compound & case & theory & remark & result \\
\hline
AlMeCl2 adsorbed on bare NiAl(110) & associative (non-dissociative) adsorption at 1.08 nm⁻² & r2SCAN+rVV10 & - & shortest bond from adsorbate Cl to surface Al 2.42 Å; shortest bond from adsorbate Al to surface Ni 2.36 Å; largest change in Al-Cl bond length on adsorption 0.203 Å; largest change in Al-C bond length on adsorption 0.020 Å; largest change in C-H bond length on adsorption 0.004 Å \\
MoO2Cl2 adsorbed on bare AlN(10-10) & coverage 1.08 per nm², intact & r2SCAN+rVV10 & partly dissociated, with a bond stretched by over 18%; at best metastable, as a reacted form is lower in r2SCAN+rVV10 & shortest bond from adsorbate Cl to surface Al 2.18 Å; shortest bond from adsorbate Mo to surface N 1.94 Å; shortest bond from adsorbate O to surface Al 1.84 Å; largest change in Mo-Cl bond length on adsorption 0.551 Å; largest change in Mo-O bond length on adsorption 0.102 Å \\
HCl adsorbed on a clean amorphous Al$_2$O$_3$ surface & associative (non-dissociative) adsorption at 0.90 nm⁻² & r2SCAN+rVV10 & one small patch, and a learned potential made the glass; at best metastable, as a reacted form is lower in r2SCAN+rVV10 & shortest bond from adsorbate Cl to surface Al 2.76 Å; shortest hydrogen bond (Cl-H···O, from the adsorbate's H to the acceptor) 2.12 Å; largest change in Cl-H bond length on adsorption 0.030 Å \\
atomic Cl adsorbed on Al-terminated θ-CuAl2(001) & - & rev-vdW-DF2 & - & shortest bond from adsorbate Cl to surface Al 2.19 Å \\